crystal  symmetry  theory  result
Cu6La6O17  P312  r2SCAN meta-GGA  O 2p orbital occupancy per atom 4.8; oxygen 2p band centre (filled states only, Fermi level at zero) -2.83 eV
SnFeZnO4  P4122  r2SCAN+U  Sn 5p orbital occupancy per atom 0.9; centre of gravity of the occupied Sn 5p states with respect to the top of the valence band -5.71 eV; O 2p orbital occupancy per atom 5.2; centre of gravity of the occupied O 2p states with respect to the top of the valence band -4.28 eV
Rh2ZnSe4  Fd-3m  r2SCAN meta-GGA  Zn 3d orbital occupancy per atom 10; centre of gravity of the occupied Zn 3d states with respect to the top of the valence band -7.12 eV; Rh 4d orbital occupancy per atom 7.9; centre of gravity of the occupied Rh 4d states with respect to the top of the valence band -2.44 eV; Se 4p orbital occupancy per atom 4.5; centre of gravity of the occupied Se 4p states with respect to the top of the valence band -3.34 eV
AgRbCsSb  Ama2  r2SCAN+rVV10  Cs 5p orbital occupancy per atom 6.0; centre of gravity of the occupied Cs 5p states with respect to the top of the valence band -9.40 eV; Rb 4p orbital occupancy per atom 6.0; centre of gravity of the occupied Rb 4p states with respect to the top of the valence band -12.14 eV; Ag 4d orbital occupancy per atom 9.9; centre of gravity of the occupied Ag 4d states with respect to the top of the valence band -3.85 eV
CrGdOS2  C2/m  r2SCAN meta-GGA  O 2p orbital occupancy per atom 4.9; centre of gravity of the occupied O 2p states with respect to the top of the valence band -4.15 eV; S 3p orbital occupancy per atom 4.7; centre of gravity of the occupied S 3p states with respect to the top of the valence band -3.21 eV
CuNi4Ca  P-6m2  r2SCAN meta-GGA  Ni 3d orbital occupancy per atom 8.9; nickel 3d band centre (filled states only, Fermi level at zero) -1.82 eV; Cu 3d orbital occupancy per atom 9.8; copper 3d band centre (filled states only, Fermi level at zero) -3.13 eV
Cu3Ni5  Cmmm  r2SCAN meta-GGA  Ni 3d orbital occupancy per atom 8.9; nickel 3d band centre (filled states only, Fermi level at zero) -1.88 eV; Cu 3d orbital occupancy per atom 9.7; copper 3d band centre (filled states only, Fermi level at zero) -3.09 eV
Sr2MgPt3Sn4  P-4m2  r2SCAN meta-GGA  Pt 5d orbital occupancy per atom 9.2; platinum 5d band centre (filled states only, Fermi level at zero) -3.34 eV; Sn 5s orbital occupancy per atom 1.5; tin 5s band centre (filled states only, Fermi level at zero) -7.63 eV; Sn 5p orbital occupancy per atom 3.2; tin 5p band centre (filled states only, Fermi level at zero) -2.87 eV
Ni2YLa  Pmc21  r2SCAN meta-GGA  La 5d orbital occupancy per atom 2.5; lanthanum 5d band centre (filled states only, Fermi level at zero) -2.03 eV; La 4f orbital occupancy per atom 0.2; lanthanum 4f band centre (filled states only, Fermi level at zero) -1.50 eV; Y 4d orbital occupancy per atom 2.0; yttrium 4d band centre (filled states only, Fermi level at zero) -1.90 eV
C2H6AuO2PS2  P-1  r2SCAN+rVV10  Au 5d orbital occupancy per atom 9.6; centre of gravity of the occupied Au 5d states with respect to the top of the valence band -2.93 eV; H 1s orbital occupancy per atom 0.6; centre of gravity of the occupied H 1s states with respect to the top of the valence band -5.62 eV; C 2p orbital occupancy per atom 3.0; centre of gravity of the occupied C 2p states with respect to the top of the valence band -6.19 eV
Rh2LaAs2  P4/nmm  r2SCAN meta-GGA  As 4s orbital occupancy per atom 1.5; arsenic 4s band centre (filled states only, Fermi level at zero) -11.86 eV; As 4p orbital occupancy per atom 3.4; arsenic 4p band centre (filled states only, Fermi level at zero) -4.20 eV
InCuHo  P-62m  r2SCAN meta-GGA  Ho 5d orbital occupancy per atom 2.2; holmium 5d band centre (filled states only, Fermi level at zero) -2.18 eV; Cu 3d orbital occupancy per atom 9.7; copper 3d band centre (filled states only, Fermi level at zero) -3.35 eV; In 5s orbital occupancy per atom 1.1; indium 5s band centre (filled states only, Fermi level at zero) -5.96 eV